compound  space group  system  functional  remark  net magnetization [μB/atom]
Fe2Co3Pt4  C2/m  (001) surface, d_slab = 15.0 Å  DFT (r2SCAN)  -  1.6
IrRhCo2  I-4m2  (100) surface, d_slab = 7.2 Å  vdW-DF-cx  -  1.0
Ti6TaCo5  Immm  -  DFT-PBEsol  -  0.1
SrCuMnTe3  P2_1/m  (010) surface, d_slab = 8.3 Å  DFT (r2SCAN)  -  0.7
Ru3Co2Ni2  R-3m  (10-11) surface, d_slab = 8.9 Å  DFT-PBEsol  -  0.5
Nb2Fe  I4/mmm  (100) surface, d_slab = 7.8 Å  DFT (r2SCAN)  -  0.6
CaMnSb2  P4/nmm  (100) surface, d_slab = 10.7 Å  mBEEF  not the ground state  0.9
Fe5Pd  P2/m  -  hybrid DFT (HSE06)  -  2.6
Fe4Co3  R-3m  (10-11) surface, d_slab = 10.1 Å  DFT-PBEsol  -  2.3
Nb2FeB2  P4/mbm  -  hybrid DFT (HSE06)  -  0.5
NaCuF3  Pnma  -  PBEsol+U  doubtful: the run may have ended in a false, metastable or unconverged electronic or spin state  0.0
K2VCl3F  Immm  (010) surface, d_slab = 4.9 Å  DFT-PBEsol  not the ground state  0.4